Computed values

Crystal; Symmetry; Theory; Remark; ΔE_f [eV atom⁻¹]
rhombohedral TaTiC; R3m, no. 160; WC; doubtful: it includes the strain energy of another functional's geometry; -0.7
hexagonal SrAgBi; P-6m2, no. 187; r2SCAN; -; -0.7
rhombohedral BaPdMnGa; R3m, no. 160; TPSS; doubtful: it includes the strain energy of another functional's geometry; -0.3
orthorhombic Al4N2AsSb; Pmm2, no. 25; PBEsol; -; -0.5
trigonal W3VMn8; P3m1, no. 156; WC; doubtful: it includes the strain energy of another functional's geometry; -0.1
VGeO4; Pmmn; PBEsol; -; -2.1
monoclinic Ga3BN2Sb2; Pm, no. 6; r2SCAN; doubtful: it includes the strain energy of another functional's geometry; -0.1
hexagonal ScHfN; P-6m2, no. 187; rMS-RPBEl; doubtful: it includes the strain energy of another functional's geometry; -1.1
tetragonal NiAu7; I4/mmm, no. 139; BEEF-vdW; doubtful: it includes the strain energy of another functional's geometry; 0.1
tetragonal Nb5Cr4; I4/mmm, no. 139; SOGGA; doubtful: it includes the strain energy of another functional's geometry; 0.1
rhombohedral ZnInAsTe; R3m, no. 160; optPBE-vdW; -; -0.3
rhombohedral Cs3MoO3F3; R3, no. 146; WC; doubtful: it includes the strain energy of another functional's geometry; -2.5
Lu3ZrRu4; C2/m; r2SCAN; -; -0.6
CaCoSb2; P4/nmm; rMS-RPBEl; doubtful: it includes the strain energy of another functional's geometry; -0.4
tetragonal BaPbRuGe2; I4mm, no. 107; SevenNet-l3i5 (machine-learned potential); -; -0.3
monoclinic Ca2CrTaO6; C2/m, no. 12; r2SCAN; -; -3.2